{"compound": "Mg3AlB8", "space_group": "P6/mmm, no. 191", "method": "HSE06", "theoretical band gap E_g [eV]": 0.00}
{"compound": "In4AlN2As3", "space_group": "R3m, no. 160", "method": "PBEsol", "lowest optical phonon frequency at Γ (imaginary shown as negative) [1/cm]": 28.68}
{"compound": "TiNbO4", "space_group": "Cmmm, no. 65", "method": "r2SCAN", "volume [Å³ per atom]": 11.1}
{"compound": "MgCdZn3Se5", "space_group": "R3m", "method": "SG4", "conduction-band effective mass [m_0]": 0.10}
{"compound": "Pd2CoAu", "space_group": "P4/mmm, no. 123", "method": "optB86b-vdW", "remark": "without LO-TO splitting", "highest Γ-point phonon frequency [1/cm]": 237}
{"compound": "PNO", "space_group": "P-4, no. 81", "method": "r2SCAN", "remark": "without LO-TO splitting", "highest Γ-point phonon frequency [1/cm]": 1299}
{"compound": "KHCl2", "space_group": "I4/mcm, no. 140", "method": "PBEsol", "static k value": 7.8}
{"compound": "ordered Hf0.5Ti0.5Al", "space_group": "P4/mmm, no. 123", "method": "optB88-vdW", "second-order elastic constant C13 [GPa]": 78.40, "second-order elastic constant C33 [GPa]": 168.6, "second-order elastic constant C44 [GPa]": 97.83, "isotropic Poisson ratio (VRH)": 0.258, "v_L (polycrystal) [km s⁻¹]": 5.400, "aggregate shear-wave velocity V_S [km s⁻¹]": 3.085}
{"compound": "NaYIn2Cl6", "space_group": "R3, no. 146", "method": "EV93", "average high-frequency dielectric constant": 3.232, "isotropically averaged refractive index n(λ → ∞)": 1.798, "optical birefringence (extraordinary minus ordinary)": -0.012}
{"compound": "MgZn6S7", "space_group": "R3m, no. 160", "method": "r2SCAN", "crystallographic density D_x [g/cc]": 3.804, "average nearest-neighbor distance [Å]": 2.338, "unit-cell edge length a [Å]": 3.835, "c-axis length [Å]": 65.90, "average distance from the S site to its 4 nearest neighbors [Å]": 2.351}
{"compound": "TiNi2", "space_group": "Fd-3m, no. 227", "method": "LDA (VWN)", "density of states N(E) averaged over approximately E_F ± 0.2 eV [states/eV per atom]": 1.389}
{"compound": "GeH3Cl", "space_group": "Cmc2_1, no. 36", "method": "HISS", "theoretical band gap E_g [eV]": 6.78}